Computed values

When the reaction CoCp(CO)2 → Co(C5H5)(CO)* + CO (CoCp(CO)2 = dicarbonyl(cyclopentadienyl)cobalt) on SiOCH model surface of methylated a-SiO2 (2.8 Si-CH3/nm², 1.4 OH/nm²) (1.45 nm² periodic slab model) is calculated with optB88-vdW//r²SCAN+rVV10 (remark: r2SCAN+rVV10 missed its lab check on barriers; one patch of a glass that a learned potential made; the slab may have a lower form), the energy barrier with respect to the adsorbed state is 1.96 eV and the apparent activation energy relative to the separated reactants is 1.02 eV.
When the reaction O-H* + Hf(OtBu)4 → O-Hf(OtBu)3* + tBuOH (Hf(OtBu)4 = tetrakis(tert-butoxo)hafnium) at a full inhibitor layer of butylphosphonic acid (bound by BuPO3H2 + OH* → PC4H10O3* + H2O; 3.3 per nm²) on amorphous HfO2 surface with an OH density of 6.7 nm⁻² (1.19 nm² periodic slab model) is calculated with r²SCAN+rVV10 (remark: not checked against measurements; crowded by its periodic images; from a constrained structure, not a true saddle; one patch of a glass that a learned potential made; other bonds change too), the energy barrier with respect to the adsorbed state is 6.90 eV.
When the reaction In(CH3)3(g) + NH2* → NH(In(CH3)2)* + CH4(g) (exchange with a surface group; the two bonds swap partners) at a surface Ga atom on otherwise bare GaN(10-10) (H bonded to a neighbouring N, A = 1.32 nm² per cell) is calculated with RPBE//r²SCAN+rVV10 (remark: not checked against measurements; a lower path may exist; other bonds change too), the Ea (relative to the path's starting point) is 2.16 eV, the TS energy vs. separated reactants is 1.36 eV and the reverse barrier from the adsorbed products is 2.65 eV.
When the reaction O-H* + Ru(tmm)(CO)3 → O-Ru(CO)3(tmm·H)* (Ru(tmm)(CO)3 = tricarbonyl(trimethylenemethane)ruthenium) on amorphous WO3 slab with a surface OH density of 4.1 per nm², modeling the native oxide on tungsten (1.46 nm² periodic slab model) is calculated with HSE06-D3(BJ)//r²SCAN+rVV10 (remark: r2SCAN+rVV10 missed its lab check on barriers; one patch of a glass that a learned potential made), the energy barrier with respect to the adsorbed state is 0.82 eV and the apparent activation energy relative to the separated reactants is 0.18 eV.
When the reaction SiH2Cl* → SiHCl* + H* (decomposition of an adsorbed fragment; the group's H moves to a surface Si atom that is two bonds from its site, and its Si atom bonds to a surface Ge atom that is two bonds from its site) at the two atoms of one dimer (Si-SiH2Cl and Si-Cl) on otherwise clean Si0.5Ge0.5(001)-2×1 with its in-plane lattice constant fixed to that of Si (strain −2.0%) (2.36 nm² simulation cell) is calculated with RPBE//r²SCAN+rVV10 (remark: r2SCAN+rVV10 missed its lab check on barriers; a state with two lone dangling bonds may have a lower, spin-polarized form; one random arrangement of the alloy; the saddle may be that of another motion), the energy barrier is 0.67 eV and the reverse reaction barrier is 0.64 eV.
We ran HSE06-D3(BJ)//r²SCAN+rVV10 on the reaction C4H9S* → C4H8 + SH* at a full inhibitor layer of butanethiol (bound by BuSH + NH2* → C4H9S* + NH3; 3.4 per nm²) on (2×1)-reconstructed Si(100) with each dimer capped by one NH2 and one H (NH2 groups all on the same side of the row) (1.18 nm² periodic slab model) (remark: r2SCAN+rVV10 missed its lab check on layers' densities and losses) and found that its energy barrier is 2.76 eV, its reaction energy to the adsorbed products is 0.90 eV, its reaction energy after desorption of the gaseous product is 1.38 eV and its desorption energy of the gaseous by-product is 0.48 eV.
When the reaction SiMe3(NHSiMe3) → Si2C5H16N* + CH3* (SiMe3(NHSiMe3) = hexamethyldisilazane) on pristine W(110) (1.13 nm² periodic slab model) is calculated with RPBE//r²SCAN+rVV10 (remark: r2SCAN+rVV10 missed its lab check on barriers), the energy barrier with respect to the adsorbed state is 0.81 eV and the apparent activation energy relative to the separated reactants is 1.89 eV.
We ran ωB97M-V//r²SCAN+rVV10 on the reaction N-H* + HfCp2Cl2 → N-Hf(C5H5)2Cl* + HCl (HfCp2Cl2 = dichlorobis(cyclopentadienyl)hafnium) on NH2/NH-terminated amorphous Si3N4 (4.3 NH2/nm², 4.3 NH/nm²) (1.16 nm² periodic slab model) (remark: r2SCAN+rVV10 missed its lab check on barriers; its edge-sharing tetrahedra may be unusually reactive; one patch of a glass that a learned potential made; the adsorbed and transition states count from slightly different forms of the surface; the slab has a lower form) and found that its energy barrier with respect to the adsorbed state is 1.05 eV.
When the reaction H* + H* → H2(g) (recombinative desorption) at two neighbouring top atoms (C-H and C-H) on H-covered 4H-SiC(000-1) (0.98 nm² simulation cell) is calculated with HSE06-D3(BJ)//r²SCAN+rVV10 (remark: r2SCAN+rVV10 missed its lab check on barriers; a spin crossing wasn't calculated), the energy barrier is 4.72 eV.
We ran ωB97M-V//r²SCAN+rVV10 on the reaction O-H* + HfI4 → O-HfI3* + HI on amorphous Al2O3 with 7.2 OH per nm² (1.11 nm² cell) (remark: r2SCAN+rVV10 missed its lab check on barriers; a higher saddle may lie on the way; a lower path may exist; includes a surface proton's move; one patch of a glass that a learned potential made; other bonds change too; the slab has a lower form) and found that its energy barrier with respect to the adsorbed state is 1.15 eV.
We ran RPBE//r²SCAN+rVV10 on the reaction N-AlMe(OiPr)* + NH2 → N-Al(OiPr)(CH2)* + NH3 (hydrogen abstraction by a radical; following N-H* + AlMe2(OiPr) → N-AlMe(OiPr)* + CH4; the grafted Al is bonded to one N and one NH2 of the surface) on (10-10) face of AlN with all outermost Al singly NH2-terminated and all outermost N singly H-terminated (computational cell spanning 0.93 nm^2) (remark: not checked against measurements) and found that its ΔE‡ relative to the adsorbed reactants is 0.17 eV, its energy of the transition state with respect to the infinitely separated reactants is 0.17 eV, its reverse barrier from the adsorbed products is 0.66 eV and its overall barrier for reaction and desorption, taken as the largest uphill energy difference from any earlier to any later state is 0.17 eV.
When the reaction Hf(NEtMe)4 → C12H31HfN4* + H* (by C-H scission; Hf(NEtMe)4 = tetrakis(ethylmethylamido)hafnium) on pristine Mo(110) (1.12 nm² periodic slab model) is calculated with optB88-vdW//r²SCAN+rVV10 (remark: r2SCAN+rVV10 missed its lab check on barriers; crowded by its periodic images), the energy barrier with respect to the adsorbed state is 0.51 eV and the apparent activation energy relative to the separated reactants is -2.72 eV.